vdW-DF2 predicts that ZrHf₃Al₂C₂ (space group P3m1) (at the lattice parameters of ZrNb₃Al₂C₂) has a computed band gap Eg of 0.00 eV.

HSEsol gives wurtzite CdSe (under biaxial strain of -1% in the (10-10) plane) (remark: without LO-TO splitting) a highest optical phonon frequency at Γ of 194 1/cm.

PBEsol gives SrEuIr4Ge4 (space group Cmmm) a mean bond length at the Sr site for 16-fold coordination of 3.291 Å.

r2SCAN predicts that LiClF₂ (space group C2/m) has an enthalpy of formation of -1.73 eV atom⁻¹.